Calculated properties

HSEsol run on (110) tetragonal Zr2TiNi surface [P4mm, No. 99], 8.7 Å film finished: theoretical band gap = 0.00 eV
DFT-PBEsol run on tetragonal CuZn2AlTe4 [I-42m, No. 121], substitutional lead impurity at the aluminum site, 1 in 5 (remark: doubtful: the k-mesh, or the interpolation on it, may be too coarse) finished: net spin moment of the cell = 0.242 μB, largest spin moment on one atom = 0.021 μB
DFT-PBEsol run on Ca2NbN3 [C2/c] finished: bulk modulus = 125 GPa
DFT-PBEsol run on Ge4C [R-3m], (11-20) surface, 5.6 Å film finished: surface energy = 0.61 J/m²
PBEsol+D3(BJ) run on (11-20) rhombohedral ordered In0.2Ga0.8P0.8As0.2 surface [R3m, No. 160], 7.9 Å film finished: theoretical band gap = 1.23 eV
DFT-HSE06 run on (100) monoclinic Al6AsSb5 surface [C2, No. 5], 6.4 Å film finished: theoretical band gap = 0.66 eV
optPBE-vdW run on trigonal SrNi2F6 [P-31m, No. 162] (remark: doubtful) finished: electron effective mass = 5.24 electron masses
DFT-PBEsol run on (100) tetragonal Hf2Cu2Ga surface [P4/mbm, No. 127], 13.0 Å film finished: surface energy = 2.09 J/m²
DFT-PBEsol run on Cu3In2GaSe6 [C2] finished: formation energy = -0.43 eV per atom
DFT-r2SCAN run on rhombohedral Ti2In2P [R-3m, No. 166] finished: volume = 20.1 Å³ per atom
MS-B86bl run on beta1-Cu3Al [Fm-3m], Ti substituting for Al, 1 in 8 (remark: doubtful: it includes the strain energy of another functional's geometry) finished: substitution energy = 1.01 eV
HISS run on karelianite (vanadium trioxide), (11-20) face, 9.5 Å film finished: magnetic moment = 0.80 μB per atom
DFT-HSE06 run on (100) tetragonal MnCo4Ni4 surface [I4/mmm, No. 139], 7.4 Å film finished: magnetic moment = 1.66 μB per atom
MGGAC run on (11-20) rhombohedral lithium metaantimonate surface [R-3c, No. 167], 7.8 Å film finished: ionization energy = 7.92 eV
DFT-HSE06 run on cubic LaScAl2 [Fm-3m, No. 225], neutral antisite scandium on the lanthanum sublattice, 64-atom cell finished: density of states within about 0.4 eV of the Fermi level = 0.361 states/eV per atom
MACE-MPA-0 (machine-learned potential) run on ScInAl2N4 [P3m1], neutral Al vacancy (site 3 of 4), 48-atom cell, from the pure elements finished: formation energy = 7.63 eV
r2SCAN+SOC run on (010) orthorhombic Ta2Rh3 surface [Fdd2, No. 43], 9.8 Å film finished: surface energy = 2.88 J/m²
DFT-r2SCAN run on BaCrO4 [I41/amd], (100) surface, 11.7 Å film finished: surface energy = 0.26 J/m²
DFT-PBEsol run on monoclinic ordered Sn0.5Ge0.5Si2N4 [Pm, No. 6], neutral nitrogen vacancy defect (site 7 of 8), 28-atom cell, from the pure elements finished: formation energy = 1.74 eV
DFT-PBEsol run on Mg2AuAg, (110) film, about 9 Å thick, with Pd for the outermost Ag finished: theoretical band gap = 0.00 eV
DFT-PBEsol run on monoclinic ordered Hf0.5Zr0.5SnS4 [C2/m, No. 12] finished: hole mass (harmonic mean over directions) = 0.341 m_e, energy of mixing from ZrSnS4 and HfSnS4 in the Imma structure = 0.137 meV/atom
r2SCAN+SOC run on cubic TiRh3 [Pm-3m, No. 221], substitutional antimony impurity at the rhodium site, 1 in 24 finished: density of states within about 0.4 eV of the Fermi level = 0.729 states/eV per atom
vdW-DF3-opt1 run on triclinic ordered TiPtS3Te0.5Se0.5 [P1, No. 1] finished: theoretical band gap = 0.00 eV
r2SCAN+D3(BJ) run on Nb2Pt3S6Se4 [P3m1], neutral S vacancy (site 3 of 6), 45-atom cell finished: mean outward shift of the defect site's first shell of neighbours = -0.023 Å, largest shift of a host atom = 0.113 Å
DFT-HSE06 run on monoclinic ordered Mg0.25Cd0.375Zn0.375O [Pm, No. 6], neutral magnesium interstitial, 32-atom cell finished: largest shift of a host atom = 2.640 Å
DFT-r2SCAN run on Ti4Ru5Si [P4/mmm], neutral Ti-on-Ru antisite (site 1 of 3), 40-atom cell finished: density of states within about 0.4 eV of the Fermi level = 0.353 states/eV per atom
r2SCAN+SOC run on orthorhombic NbPt2 [Immm, No. 71] finished: density of states within about 0.2 eV of the Fermi level = 0.536 states/eV per atom, mean Fermi velocity = 6.039 10⁵ m/s
HSEsol run on monoclinic ordered Hg0.25Mg0.75Te [Cm, No. 8] finished: theoretical band gap = 1.41 eV
DFT-PBEsol run on trigonal Pt2In3 [P-3m1, No. 164] finished: density of states within about 0.4 eV of the Fermi level = 0.252 states/eV per atom
DFT-HSE06 run on (100) tetragonal LiCdPSe4 surface [I-4, No. 82], 15.4 Å film finished: surface energy = 0.21 J/m²
DFT-HSE06 run on SrAuZn2Sn [I4mm], (100) surface, 8.9 Å film (remark: doubtful: it includes the strain energy of another functional's geometry) finished: surface energy = 0.79 J/m²
r2SCAN+SOC run on (110) tetragonal Ta5Ru surface [P4/mmm, No. 123], 11.3 Å film finished: work function = 4.65 eV